DFT results

compound; symmetry; method; Re εr at 633 nm wavelength; Im(ε) at 633 nm
Sc2MgRh2 intermetallic; #127; r2SCAN meta-GGA; -0.06; 15
La6GeAs2S3; #12; r2SCAN+rVV10; 5.2; 4.6
magnesium cobalt silicide (Mg3Co4Si4); #217; r2SCAN meta-GGA; 8.8; 9.8
La2Ga5Al3; Ibam; r2SCAN meta-GGA; -5.9; 28